Calculated properties

Rh3PtAl4 (P4/mmm), (110) surface, 4.1 Å film by HSE06 (remark: doubtful: it includes the strain energy of another functional's geometry) → E<sub>surf</sub> 1.98 J m⁻²
Y6PSe3S2 (C2/m), (010) surface, 11.8 Å film by r2SCAN+rVV10 → E<sub>surf</sub> 1.20 J m⁻²
In4GaTe3Se2 (R-3m), (11-20) surface, 4.2 Å film by PBEsol → E<sub>surf</sub> 0.23 J m⁻²
TaNbCrRu (P4mm), (110) surface, 8.7 Å thick film by HSE06 (remark: doubtful: it includes the strain energy of another functional's geometry) → E<sub>surf</sub> 3.21 J m⁻²
CaZr<sub>4</sub>Zn<sub>5</sub> (P4/mmm), (101) surface, 6.6 Å thick film by r2SCAN+rVV10 → E<sub>surf</sub> 1.93 J m⁻²
ordered AlP<sub>0.5</sub>Sb<sub>0.5</sub> (I-42d), (110) surface, 8.2 Å thick film by r2SCAN+D3(BJ) → E<sub>surf</sub> 0.93 J m⁻²
PdGaO<sub>2</sub> (R-3m), (11-20) surface, 13.2 Å thick film by MACE-MPA-0 (machine-learned potential) → E<sub>surf</sub> 1.00 J m⁻²
SrHSBr (P6<sub>3</sub>mc), (11-20) surface, 11.7 Å thick film by r2SCAN → E<sub>surf</sub> 0.34 J m⁻²